r2SCAN+rVV10 gives Pb_As in Rb2AsP2 (Fmmm) (1/6 substitution) (remark: doubtful: the moment doesn't fit the electron count, so bands are partly filled on this k-mesh) a total magnetization of the cell of 0.698 Bohr magnetons and a largest single-site spin moment (m_max) of 0.107 Bohr magnetons.